Formula  Symmetry  Functional  Result
MnAuZn2  I4/mmm, No. 139  r2SCAN  density of states at the Fermi level with spin-orbit coupling 0.27 per eV per atom
Rb2PbCl4F2  C2/m, No. 12  r²SCAN+rVV10  energy separation between the two highest valence bands 0.01 eV
Ta2WIr  P4/mmm, No. 123  r2SCAN  bulk modulus K 277 GPa
Rb2TiCl2F4  C2/m, No. 12  r2SCAN  energy separation between the two highest valence bands 0.01 eV